Calculated properties

bare Ru(0001), reaction HfCp(NMe2)3 → C11H22HfN3* + H* (by C-H scission; HfCp(NMe2)3 = (cyclopentadienyl)tris(dimethylamido)hafnium) at a full inhibitor layer of butyl(dimethylamino)dimethylsilane (bound by SiMe2(nBu)(NMe2) → SiC8H20N* + ½ H2; 1.9 per nm²), less one molecule per cell,, 1.57 nm² cell by r²SCAN+rVV10 (remark: an unconfirmed saddle; the inhibitors move aside, over an unknown barrier) -> d(C–H) of the reacting pair at the TS 1.42 Å, d(H–Ru) of the reacting pair at the TS 1.68 Å, d(C–Ru) of the reacting pair at the TS 2.54 Å
pristine (100) surface of TiN, reaction W(CO)6 → W(CO)5* + CO* at a full inhibitor layer of aniline (bound by aniline → C6H6N* + ½ H2; 4.5 per nm²), cell footprint 1.78 nm², gas pressure set to 10 Pa by transition-state theory on optB88-vdW//r²SCAN+rVV10 (remark: not checked against measurements; an unconfirmed saddle; its electronic state is in doubt; the product can fall back, so it assumes a further step that takes 1 s; with estimated vibrations) -> log10 of the site-normalised net rate (s⁻¹) at 150 °C, parallel reactions not considered -24.9, log10 of the site-normalised net rate (s⁻¹) at 250 °C, parallel reactions not considered -22.8, log10 of the site-normalised net rate (s⁻¹) at 350 °C, parallel reactions not considered -21.6
clean (110) facet of W, MoO2Br2 adsorbed on a full inhibitor layer of bis(dimethylamino)dimethylsilane (bound by SiMe2(NMe2)2 → SiC4H12N* + C2H6N*; 1.3 per nm²), less one molecule per cell,, cell footprint 1.48 nm², gas pressure set to 10 Pa by transition-state theory on optB88-vdW//r²SCAN+rVV10 (remark: not checked against measurements; with estimated vibrations) -> log10(equilibrium coverage) of the molecularly adsorbed species at 400 °C, as a fraction of sites and with reactions neglected 0.0
non-crystalline HfO₂ with an areal fluorine density of 6.7 atoms nm⁻², reaction C4H9S* → C4H8 + S* + H* at a full inhibitor layer of butanethiol (bound by BuSH + F* → C4H9S* + HF; 4.2 per nm²), 1.19 nm² surface unit cell by transition-state theory on optB88-vdW//r²SCAN+rVV10 (remark: r2SCAN+rVV10 missed its lab check on layers' densities and losses; one patch of a glass that a learned potential made; the loss may only thin the layer; the slab has a lower form) -> log10 of the site-normalised net rate (s⁻¹) at 150 °C, parallel reactions not considered -11.5, log10 of the site-normalised net rate (s⁻¹) at 250 °C, parallel reactions not considered -6.8, log10 of the site-normalised net rate (s⁻¹) at 350 °C, parallel reactions not considered -3.6, log10 of the site-normalised net rate (s⁻¹) at 450 °C, parallel reactions not considered -1.2